{"formula": "amorphous In-Ga-Zn oxide (In:Ga:Zn = 1:2:1)", "case": "In atom (bonded to 5 O and 1 H; to 6 O without the defect; 2.02 Å from the defect) at an O vacancy holding one H (charge +1; as H on metal; the missing O was bonded to 1 In, 2 Ga and 1 Zn; nearest metals Ga at 1.8 Å, In at 2.0 Å, Ga at 2.5 Å, Zn at 2.6 Å and Ga at 3.7 Å)", "xc": "DFT-r2SCAN", "remark": "not checked against measurements; a learned potential made the glass; without the cell's charged background, about 0.2 eV higher per unit of positive charge; with the core hole its sign may differ", "initial-state In 1s core-level binding energy shift relative to the In average in the defect-free film [eV]": 0.31, "initial-state In 1s core-level shift (CLS) from the same atom's binding energy in the pristine structure [eV]": 0.57}
{"formula": "bis(1-dimethylamino-2-propoxo)nickel adsorbed on hydroxylated α-Al2O3(0001), with 15.3 bridging OH per nm²", "case": "coverage 0.73 per nm², intact", "xc": "r2SCAN+rVV10", "remark": "not checked against measurements", "Ead (negative values indicate attraction to the surface) [eV]": -1.35}
{"formula": "Al₇BN₈", "sg": "No. 8", "case": "Asᵢ center, ordered phase of the alloy", "xc": "DD-RSH-CAM", "nearest-neighbour As–N distance, charge state +3 [angstrom]": 1.80, "nearest-neighbour As–N distance, charge state +2 [angstrom]": 1.87, "nearest-neighbour As–N distance, charge state +1 [angstrom]": 1.91, "nearest-neighbour As–B distance, charge state 0 [angstrom]": 1.90, "nearest-neighbour As–B distance, charge state -1 [angstrom]": 1.90, "nearest-neighbour As–B distance, charge state -2 [angstrom]": 1.87}
{"formula": "interstitial O in a stack of monoclinic HfO2(010) between W(110) electrodes with 5.6 more O per nm²", "case": "1.3 Å from the terminating plane of the electrode at interface 2, density per area 9.4×10¹³ cm⁻²", "xc": "DFT-PBEsol", "remark": "one site in one model; not checked against measurements", "formation energy with EF at the electrode Fermi level, relative to O₂ molecules [eV]": -3.77}
{"formula": "a-SiBCN containing 8 at.% H (Si₂₈B₂₄N₅₄C₈H₁₀ cell)", "case": "reaction Si-C + HF → Si-F + H-C of one molecule with one Si-C bond, scissile bond of 1.9 Å chosen to give a low-energy transition structure, attacked Si center bearing 3 N and 1 C, departing C bearing 2 B and 2 Si, angled 91°, 109° and 118° from that bond", "xc": "PBE0-D3(BJ) on r2SCAN+rVV10 geometries", "remark": "the glass is a bond-switching model; this glass's gap and easiest reactions may be those of defects", "computed zone-center band gap of the bare supercell before adding the molecule [eV]": 4.30}
{"formula": "gas-phase reaction PEt → P + Et", "xc": "a collision-limit estimate on CCSD(T)//PBE0-D3(BJ)", "remark": "not checked against measurements", "upper-limit estimate of log10(k∞ / s⁻¹) at T = 200 °C": -10.1, "upper-limit estimate of log10(k∞ / s⁻¹) at T = 300 °C": -5.4, "upper-limit estimate of log10(k∞ / s⁻¹) at T = 400 °C": -2.1}
{"formula": "stepped Si(001)-2x1:H surface, SB steps, no rebonding at the edge", "case": "reaction Si3H8(g) + H* → Si2H5* + SiH4(g) (exchange with a surface group; the molecule's Si atom gives one of its own H atoms to the leaving group, and takes the surface's) at a surface Si atom at a step's edge, cell cross-section 4.73 nm² parallel to the surface", "xc": "r2SCAN+rVV10", "minimum possible magnitude of the imaginary frequency at the saddle point [1/cm]": 88}
{"formula": "homogeneous gas reaction in which YCl₃ and AlH₃ swap ligands to yield YHCl₂ and AlH₂Cl", "xc": "PW6B95-D3(BJ)//ωB97X-D3(BJ)", "remark": "not checked against measurements", "reaction enthalpy ΔHr (298 K) [kJ/mol]": 69.8}
{"formula": "amorphous Si₃N₄, surface groups: 4.3 NH₂/nm² + 4.3 NH/nm²", "case": "reaction N-H* + WF6 → N-WF5* + HF at a full inhibitor layer of acetylacetone (enol) (bound by Hacac + NH2* → C5H7O2* + NH3; 3.4 per nm²), less one molecule per cell,, surface cell area 1.16 nm², p = 10 Pa", "xc": "transition-state theory on optB88-vdW//r2SCAN+rVV10", "remark": "not checked against measurements; from a constrained structure, not a true saddle; its edge-sharing tetrahedra may be unusually reactive; one patch of a glass that a learned potential made; the slab has a lower form; with estimated vibrations", "Arrhenius parameter Ea for the rate constant from the adsorbed state at 400 °C [eV]": 1.53, "log10 of the forward rate constant from the adsorbed state (s⁻¹) at 400 °C": 1.2, "log10(k_rev/s⁻¹) at 400 °C": 12.9, "log10 of the probability of reaction per gas-surface collision at 400 °C": -10.9}
{"formula": "amorphous oxide of Ga and Zn in the atomic ratio 1:2", "case": "Ga atom (bonded to 4 O; 3.27 Å from the defect) at interstitial H (charge -1; as H on metal; nearest metals Zn at 1.6 Å, Zn at 1.8 Å, Ga at 2.8 Å, Ga at 2.9 Å and Ga at 3.1 Å)", "xc": "DFT-r2SCAN", "remark": "such values missed their lab check; a learned potential made the glass; usually not the lowest form at this charge", "C_Q(⁷¹Ga) [MHz]": 6.7, "asymmetry parameter of the nuclear quadrupole interaction": 0.81}
{"formula": "gas-phase dissociative electron attachment e⁻ + SiF2(SMe) → SiF2 + SMe⁻", "xc": "PBE0-D3(BJ)//ωB97X-D3(BJ)", "remark": "not checked against measurements", "thermochemical threshold at 0 K [eV]": 0.11}
{"formula": "clean (110)-oriented RuAl surface", "case": "Cl atom (bonded to Si; one of 2 alike) of intact adsorbed SiCl4, surface coverage 1.00 nm⁻²", "xc": "r2SCAN on r2SCAN+rVV10 geometries", "remark": "at best metastable, as a reacted form is lower", "atoms-in-molecules (AIM) charge on Cl in the ground state [e]": -0.72}
{"formula": "EtCpH adsorbed on Al/Ir-terminated IrAl(110)", "case": "EtCpH: 1-ethylcyclopentadiene", "xc": "detailed balance with unit sticking on optB88-vdW//rev-vdW-DF2", "remark": "the same calculation in rev-vdW-DF2 missed its lab check on binding energies", "desorption rate constant at 200 °C, log10(k/s⁻¹)": -0.5, "desorption rate constant at 300 °C, log10(k/s⁻¹)": 2.9, "desorption rate constant at 400 °C, log10(k/s⁻¹)": 5.3}
{"formula": "gas-phase reaction CrCp2 + NH3 → CrCp(NH2) + CpH", "xc": "ωB97M-V//PBE0-D3(BJ)", "remark": "not checked against measurements; unsure, as CCSD(T) disagrees; a ground state's spin is unsure; the products need a change of spin; the barrier from the reactants' complex may be much higher", "ΔH‡ (298 K), one step, relative to separated reactants [kJ/mol]": 180.1, "GTS − ΣG(separated reactants) at 298 K and 1 bar, one step [kJ/mol]": 227, "GTS − ΣG(separated reactants) at 500 K and 1 bar, one step [kJ/mol]": 258, "GTS − ΣG(separated reactants) at 700 K and 1 bar, one step [kJ/mol]": 288}
{"formula": "amorphous mixed oxide of indium, gallium and zinc in the atomic proportions 3:1:2", "case": "O atom (bonded to 1 In, 1 Ga and 2 Zn; 3.25 Å from the defect) at interstitial H (charge +1; as a hydroxyl; nearest metals Zn at 2.3 Å, Zn at 2.3 Å, In at 2.6 Å, In at 2.9 Å and In at 3.0 Å)", "xc": "DFT-r2SCAN", "remark": "not checked against measurements; a learned potential made the glass; without the cell's charged background, about 0.2 eV higher per unit of positive charge; with the core hole its sign may differ", "initial-state O 1s core-level binding energy shift relative to the O average in the defect-free film [eV]": 0.69, "initial-state O 1s core-level shift (CLS) from the same atom's binding energy in the pristine structure [eV]": 0.19}
{"formula": "the gas-phase dissociative electron attachment e⁻ + RhCl2(NH2) → RhCl2 + NH2⁻", "xc": "CCSD(T)//ωB97X-D3(BJ)", "remark": "not checked against measurements; some of this molecule's thresholds have a large triples correction; a ground state's spin is unsure", "thermochemical threshold at 0 K [eV]": 1.60}